FeRuBi2O6 (P4/mmm)
functional: DFT (r2SCAN)
density of electronic states g(E) within roughly 0.2 eV on either side of the Fermi level: 0.239 states/eV per atom
spin polarization near E_F: -59.08 %
max. atomic spin moment m_s: 3.980 μ_B

tetragonal Nb4N3, (001) plane strained biaxially by +2%
functional: AM05
density of electronic states g(E) within roughly 0.2 eV on either side of the Fermi level: 0.417 states/eV per atom

Sn2ZrHfTe8, nanosheet, biaxial in-plane strain ε = -0.75%
functional: DFT (r2SCAN)
density of electronic states g(E) within roughly 0.2 eV on either side of the Fermi level: 0.286 states/eV per atom
strain-induced change in total energy: 1.150 meV/atom
average in-plane stress σ_2D (+ tensile, − compressive): -0.451 N/m

tungsten digermanide (WGe2) (I4/mmm), +1.5% [001] uniaxial strain, lateral dimensions fixed
functional: DFT (r2SCAN)
density of electronic states g(E) within roughly 0.2 eV on either side of the Fermi level: 0.252 states/eV per atom
Fermi-surface average of v_F: 4.768 10⁵ m/s

hcp zirconium
functional: DFT (r2SCAN)
density of electronic states g(E) within roughly 0.2 eV on either side of the Fermi level: 0.849 states/eV per atom
Fermi-surface average of v_F: 3.761 10⁵ m/s

ScB3Sb4 (Imm2), external pressure of 3 GPa
functional: rVV10
density of electronic states g(E) within roughly 0.2 eV on either side of the Fermi level: 0.535 states/eV per atom

Fe2PBi (P-6m2), external pressure of 2.5 GPa
functional: DFT (PBEsol)
density of electronic states g(E) within roughly 0.2 eV on either side of the Fermi level: 1.167 states/eV per atom
Fermi-surface average of v_F: 2.049 10⁵ m/s
spin polarization near E_F: -66.48 %
max. atomic spin moment m_s: 1.074 μ_B

Cd2SSe (P4/mmm), starting from the P4/mmm structure
functional: TPSS
remark: doubtful
density of electronic states g(E) within roughly 0.2 eV on either side of the Fermi level: 0.054 states/eV per atom

Ti2SnSrSe6 (P4/mmm), external pressure of 6 GPa
functional: revTPSS
remark: doubtful
density of electronic states g(E) within roughly 0.2 eV on either side of the Fermi level: 0.314 states/eV per atom

SnWS2Se2 (P2/m), at 1 GPa
functional: r²SCAN+rVV10
density of electronic states g(E) within roughly 0.2 eV on either side of the Fermi level: 0.346 states/eV per atom

NbTaP2 (P3m1)
functional: DFT (r2SCAN)
remark: doubtful
density of electronic states g(E) within roughly 0.2 eV on either side of the Fermi level: 0.411 states/eV per atom

Al5CoW2 (P4/mmm)
functional: PW91
density of electronic states g(E) within roughly 0.2 eV on either side of the Fermi level: 0.408 states/eV per atom
spin polarization near E_F: -54.49 %
max. atomic spin moment m_s: 1.239 μ_B

CuPtCo (P3m1)
functional: DFT-LDA
density of electronic states g(E) within roughly 0.2 eV on either side of the Fermi level: 0.945 states/eV per atom
Fermi-surface average of v_F: 3.642 10⁵ m/s
spin polarization near E_F: -61.74 %
max. atomic spin moment m_s: 1.679 μ_B

Ru2B3 (P6_3/mmc)
functional: DFT (r2SCAN)
density of electronic states g(E) within roughly 0.2 eV on either side of the Fermi level: 0.192 states/eV per atom

InBNSb (P3m1)
functional: rev-vdW-DF2
density of electronic states g(E) within roughly 0.2 eV on either side of the Fermi level: 0.311 states/eV per atom

BaLaFe2O6 (R32)
functional: DFT (PBE)
density of electronic states g(E) within roughly 0.2 eV on either side of the Fermi level: 0.324 states/eV per atom
spin polarization near E_F: -39.91 %
max. atomic spin moment m_s: 2.869 μ_B

In3PSb2 (I4/mmm), -0.8% uniaxial strain along [100]
functional: DFT (PBE)
density of electronic states g(E) within roughly 0.2 eV on either side of the Fermi level: 0.607 states/eV per atom
strain-induced change in total energy: 0.217 meV/atom
axial stress under uniaxial loading (tensile positive): -0.344 GPa

NiPt5Ge3Si (Amm2), under +1.5% shear between [010] and [100]
functional: DFT (PBEsol)
density of electronic states g(E) within roughly 0.2 eV on either side of the Fermi level: 0.407 states/eV per atom
strain-induced change in total energy: 0.672 meV/atom
shearing stress: 0.936 GPa

Nb5CN4 (R-3m), external pressure of 5 GPa
functional: DFT (PBEsol)
density of electronic states g(E) within roughly 0.2 eV on either side of the Fermi level: 0.424 states/eV per atom

rutile niobium(IV) oxide, external pressure of 4 GPa
functional: SCAN
density of electronic states g(E) within roughly 0.2 eV on either side of the Fermi level: 0.434 states/eV per atom

Cu2SrAs2 (I4/mmm), lattice fixed to that of SrPd2As2
functional: revPBE
density of electronic states g(E) within roughly 0.2 eV on either side of the Fermi level: 0.270 states/eV per atom

MoW (Ama2)
functional: DFT (PBEsol)
remark: doubtful
density of electronic states g(E) within roughly 0.2 eV on either side of the Fermi level: 0.427 states/eV per atom

HfTiIr2Si4 (Pm), -3% uniaxial strain along [010], other dimensions held
functional: DFT (r2SCAN)
density of electronic states g(E) within roughly 0.2 eV on either side of the Fermi level: 0.496 states/eV per atom
strain-induced change in total energy: 10.02 meV/atom
axial stress under uniaxial loading (tensile positive): -7.444 GPa

Al2Ti4CN (P-3m1)
functional: DFT (PBE)
density of electronic states g(E) within roughly 0.2 eV on either side of the Fermi level: 0.447 states/eV per atom

NiMn3P (P4/mmm)
functional: DFT (PBE)
remark: not the ground state
density of electronic states g(E) within roughly 0.2 eV on either side of the Fermi level: 0.870 states/eV per atom
spin polarization near E_F: -35.33 %
max. atomic spin moment m_s: 3.664 μ_B

CaF2-type cobalt disilicide
functional: DFT (r2SCAN)
density of electronic states g(E) within roughly 0.2 eV on either side of the Fermi level: 0.325 states/eV per atom
Fermi-surface average of v_F: 7.836 10⁵ m/s

AgAl (R-3m), started as CuPt type
functional: LAK
density of electronic states g(E) within roughly 0.2 eV on either side of the Fermi level: 0.296 states/eV per atom

LiAg2Al (P4/mmm), +1.5% biaxial strain in the (001) plane
functional: PBE+SOC
density of electronic states g(E) within roughly 0.2 eV on either side of the Fermi level: 0.261 states/eV per atom
Fermi-surface average of v_F: 11.85 10⁵ m/s

CsCl-type RuTi, external pressure of 5 GPa
functional: DFT (PBEsol)
density of electronic states g(E) within roughly 0.2 eV on either side of the Fermi level: 0.253 states/eV per atom
Fermi-surface average of v_F: 7.524 10⁵ m/s
temperature of fusion (T_fus): 2663 K
measured: RuTi (B2, Pm-3m) at ambient pressure: melting point 2130 °C (congruent, approximate)

Mn2NCl (P3m1), FM ordering
functional: revTPSS
density of electronic states g(E) within roughly 0.2 eV on either side of the Fermi level: 0.551 states/eV per atom
Fermi-surface average of v_F: 2.167 10⁵ m/s
spin polarization near E_F: 25.84 %
max. atomic spin moment m_s: 3.198 μ_B

A15 trimolybdenum silicide
functional: SCAN
remark: doubtful
density of electronic states g(E) within roughly 0.2 eV on either side of the Fermi level: 0.464 states/eV per atom

Nb2WTaP4 (Amm2)
functional: revTPSS
density of electronic states g(E) within roughly 0.2 eV on either side of the Fermi level: 0.311 states/eV per atom